{"formula": "tetragonal W3Si2", "sg": "P4/mbm, tetragonal", "case": "+2% biaxial strain parallel to (001)", "xc": "HISS+SOC", "calculated E_g [eV]": 0.00}
{"formula": "CrRh3", "sg": "Pm-3m", "case": "spins tetrahedral", "xc": "r2SCAN", "calculated E_g [eV]": 0.00}
{"formula": "trigonal Pb3ZnTaNbO9", "sg": "P3m1, trigonal", "xc": "PBEsol", "calculated E_g [eV]": 2.93}
{"formula": "monoclinic Cd2Zn2Se3Te", "sg": "C2, monoclinic", "case": "-0.5% biaxial strain parallel to (001)", "xc": "vdW-DF-cx", "calculated E_g [eV]": 0.85}
{"formula": "cubic Sr2MnReO6", "sg": "Fm-3m, cubic", "case": "under 4 GPa", "xc": "r2SCAN", "remark": "doubtful", "calculated E_g [eV]": 0.00}
{"formula": "tetragonal ordered GaAs0.2Sb0.8", "sg": "I-4, tetragonal", "case": "+1.5% biaxial strain parallel to (110)", "xc": "r²SCANh", "calculated E_g [eV]": 0.59, "experiment": "unstrained GaAs0.2Sb0.8 (alloy, F-43m): band gap = 0.68 eV (polycrystal, 300 K, optical)"}
{"formula": "trigonal ZrTa5C4", "sg": "P3m1, trigonal", "xc": "HSE06", "calculated E_g [eV]": 0.00}
{"formula": "CoAg2CuSn4", "sg": "P3m1", "xc": "HSE06", "calculated E_g [eV]": 0.00}
{"formula": "Ca4Bi2O", "sg": "I4/mmm", "case": "+4.5% biaxial strain in the (100) plane", "xc": "LDA", "calculated E_g [eV]": 0.50}
{"formula": "tetragonal TiIr2Ga", "sg": "I4/mmm, tetragonal", "case": "uniaxial strain ε = -1% along [001]", "xc": "HSE12s", "calculated E_g [eV]": 0.00}
{"formula": "CuBSSe", "sg": "Cc", "case": "at 16 GPa", "xc": "HSE06", "calculated E_g [eV]": 2.01}
{"formula": "tetragonal Zr2NbSi2", "sg": "P4/mbm, tetragonal", "case": "uniaxially strained by -3.6% along [110], zero transverse strain", "xc": "rev-vdW-DF2", "calculated E_g [eV]": 0.00}
{"formula": "Cs2BaCd2Se4", "sg": "C2/m", "xc": "rSCAN", "calculated E_g [eV]": 1.83}
{"formula": "trigonal Sr3HfTiMnO9", "sg": "P3m1, trigonal", "xc": "r2SCAN", "calculated E_g [eV]": 2.22}
{"formula": "tetragonal Ba2Nb5O9", "sg": "P4/mmm, tetragonal", "case": "+2.25% biaxial strain parallel to (100)", "xc": "LDA", "calculated E_g [eV]": 0.00}
{"formula": "trigonal RbMgCrCl6", "sg": "P312, trigonal", "xc": "HSE06", "calculated E_g [eV]": 4.17}
{"formula": "orthorhombic VPd5", "sg": "Cmmm, orthorhombic", "xc": "PBEsol+SOC", "calculated E_g [eV]": 0.00}
{"formula": "TiMo3Se2Te6", "sg": "P3m1", "case": "-1% biaxial strain in the (0001) plane", "xc": "rev-vdW-DF2", "calculated E_g [eV]": 0.00}
{"formula": "monoclinic Y4AuAsSe2", "sg": "P2/m, monoclinic", "xc": "BEEF-vdW", "calculated E_g [eV]": 0.00}
{"formula": "hexagonal Hf6RuTeSe", "sg": "P-6, hexagonal", "xc": "PBEsol+DMFT", "calculated E_g [eV]": 0.00}
{"formula": "hexagonal AlB2N3", "sg": "P6_3/m, hexagonal", "xc": "HSE06", "calculated E_g [eV]": 4.08}
{"formula": "Fe6GaIn", "sg": "P4/mmm", "case": "on the lattice of Fe6GaAl", "xc": "HSE12s", "calculated E_g [eV]": 0.00}
{"formula": "TiGe", "sg": "P4/mmm", "xc": "SG4", "calculated E_g [eV]": 0.00}
{"formula": "Cr2NiSn3", "sg": "Cmmm", "xc": "HSE06", "calculated E_g [eV]": 0.00}
{"formula": "CS14", "sg": "R-3m", "case": "at 6 GPa", "xc": "rVV10", "calculated E_g [eV]": 1.95}
{"formula": "trigonal CsCrTeO6", "sg": "P312, trigonal", "case": "under 5 GPa", "xc": "HSE06", "calculated E_g [eV]": 2.57}
{"formula": "trigonal Ga2B2As3Sb", "sg": "P3m1, trigonal", "case": "+2% biaxial strain parallel to (10-10)", "xc": "HSE06", "calculated E_g [eV]": 0.00}
{"formula": "tetragonal SrScS2", "sg": "P4/mmm, tetragonal", "xc": "HSE06", "calculated E_g [eV]": 0.00}
{"formula": "trigonal Fe3Co4Ge2", "sg": "P-3m1, trigonal", "xc": "HISS", "calculated E_g [eV]": 0.00}
{"formula": "Ba2PdNiSb2", "sg": "P-6m2", "xc": "HSE12", "calculated E_g [eV]": 0.00}
{"formula": "rhombohedral Sc6CSb", "sg": "R-3, rhombohedral", "xc": "HISS", "calculated E_g [eV]": 0.00}
{"formula": "Na2CO3", "sg": "P63/mmc", "xc": "M06-SX", "calculated E_g [eV]": 5.31}